First-principles data

Formula  Symmetry  System  Method  Result
CoTiO3  R-3  -  rigid-ion Morse (force field)  highest zone-centre vibration of the computed cell 789.5 cm⁻¹
CuAg3O2  R-3m  -  GGA-PBEsol  highest zone-centre vibration of the computed cell 653.4 cm⁻¹; energy of mixing from Cu2O and Ag2O in the Pn-3m structure -18.75 meV/atom
Ru2Co2Pt3Ge2Si2  P3m1  -  MACE-MPA-0 (machine-learned potential)  highest zone-centre vibration of the computed cell 362.1 cm⁻¹
ordered Al0.5In0.5N  P-4m2  -  PW91  highest zone-centre vibration of the computed cell 634.2 cm⁻¹
AlB3N4  -  two-dimensional (2D) nanosheet  PBE+D3  highest zone-centre vibration of the computed cell 1282 cm⁻¹
ordered ScCdIn0.5Ga0.5C2  I-42m  -  r²SCAN  highest zone-centre vibration of the computed cell 535.5 cm⁻¹
K2O6BrCl  R3m  -  r²SCAN  highest zone-centre vibration of the computed cell 942.2 cm⁻¹; energy of mixing from KO3Br and KO3Cl in the R3m structure 6.955 meV/atom
ordered Hg0.5Zn0.5Se0.25S0.25Te0.5  Pm  -  PET-MAD-S 1.6 (machine-learned potential)  highest zone-centre vibration of the computed cell 287.6 cm⁻¹; energy of mixing from HgZnSTe and HgZnSeTe in the R3m structure 0.511 meV/atom
AuReO4  I41/a  -  GGA-PBEsol  highest zone-centre vibration of the computed cell 877.8 cm⁻¹
ordered CoSi0.5Ge0.5  P21  -  GGA-PBE  highest zone-centre vibration of the computed cell 396.6 cm⁻¹; energy of mixing from CoSi and CoGe in the P213 structure 25.44 meV/atom
ZrGeSi4O12  C222  -  rigid-ion Morse (force field)  highest zone-centre vibration of the computed cell 1101 cm⁻¹
zircon-type ZrSiO4  -  -  GGA-PBEsol  highest zone-centre vibration of the computed cell 1003 cm⁻¹
Cs6Cu2SO  P-3m1  -  GGA-PBEsol  highest zone-centre vibration of the computed cell 253.7 cm⁻¹; hole mass (harmonic mean over directions) 1.378 m_e
Ca2ScVO6  I4/m  -  GGA-PBEsol  highest zone-centre vibration of the computed cell 809.1 cm⁻¹
MoSeTe  -  sheet  Stillinger-Weber (force field)  highest zone-centre vibration of the computed cell 378.9 cm⁻¹
Y3ScAl2N6  C2  -  PET-OMat-S (machine-learned potential)  highest zone-centre vibration of the computed cell 629.7 cm⁻¹